Simulation summary

rhombohedral Sc4Ir2In (#166), neutral missing scandium atom (VSc) (10-fold site), cell size N_atoms = 49 by HISS => electronic density of states near the Fermi level (within about 0.4 eV) 0.419 states/eV per atom
cubic Ti6IrPd (#200), copper replacing iridium (CuIr), 1 out of 4 by PET-OMat-S (machine-learned potential) => substitution energy E_sub 2.14 eV